Calculated properties

With HSE06 ΔSCF on r2SCAN+rVV10 geometries, we obtain for an N atom (in F2N; bonded to 2 F, and to C of the surface) of reacted NF3 (split into CH3F2N (with CH3 from the slab, with no bond to the surface) and F (on Si)) on TMS-functionalized α-cristobalite SiO2(101) with 2.4 O-TMS and 2.4 OH per nm² (coverage 0.61 × 10¹⁴ cm⁻²) (remark: not checked against measurements; one of several forms of this termination; other products may be lower; less sure, as electrons probably drifted into a level that the hole pulls down) a N 1s BE shift from N with 3 bonded F neighbors in NF3 vapor of -5.39 eV.